DFT results

gaseous RhF4 was studied in PBE0-D3(BJ), where its energy of the broken-symmetry doublet relative to the quartet equals 56.7 kJ/mol.